Computed values

| Formula | Symmetry | System | Method | Remark | Result |
|---|---|---|---|---|---|
| Nb2W2S6TeSe | Pm | - | vdW-DF-cx | - | enthalpy of formation -1.00 eV atom⁻¹ |
| Ti₅NbC₃N₃ | No. 8 | Se substituting for N (Se_N) (next to 2 Nb and 4 Ti), x_Se = 16.7% | optB88-vdW | - | DOS near E_F (about ±0.4 eV) 0.350 states/eV per atom |
| Sc₂InAl₂N₅ (100) | No. 12 | 8.8 Å thick film | DFT (PBEsol) | - | surface energy per unit area 2.82 J/m² |
| HfTi₂GeO₈ | No. 35 | neutral Ti vacancy defect (Vac_Ti) (site 2 of 2), 24 atoms per supercell | DFT (PBEsol) | doubtful: the moment doesn't fit the electron count, so bands are partly filled on this k-mesh | net magnetic moment of the simulation cell (spin only) 3.555 μB; largest on-site spin moment 0.668 μB |
| vacancy-ordered double perovskite Cs2PbCl6 | Fm-3m | (110) surface, 7.7 Å film | DFT (PBE) | - | surface energy per unit area 0.07 J/m² |
| CoNi₄Al₂Si₃ | No. 38 | Ag substituting for Ni (Ag_Ni) (next to 2 Al, 6 Ni and 6 Si), x_Ag = 25% | WC | - | DOS near E_F (about ±0.4 eV) 0.462 states/eV per atom |
| ZrSiC2 | R3m | (11-20) surface, 9.9 Å film | revPBE | - | valence band maximum below the vacuum level 3.46 eV |
| Bi3SbPO4Cl | Cm | - | MACE-MPA-0 (machine-learned potential) | - | mean atomic volume 20.1 Å^3/atom |